Q: What does r²SCAN+D4 give for Zr2PI2 [P-3m1]?
A: The Wulff shape elongation is 1, the flatness of the Wulff construction is 6.33, the area fraction of the dominant facet family in the Wulff shape is 73 %, the mean specific surface energy of the Wulff polyhedron is 0.24 J/m^2 and the E_f of a 5 nm nanoparticle is -1.260 eV per atom.

Task: estimate the r2SCAN result for intermetallic TiNbFe4 [P-3m1, no. 164].
Answer: Wulff shape elongation 1.02, flatness of the Wulff construction 1, area fraction of the dominant facet family in the Wulff shape 35 %, mean specific surface energy of the Wulff polyhedron 2.61 J/m^2, E_f of a 5 nm nanoparticle 0.158 eV per atom and equilibrium morphology sphericity 0.97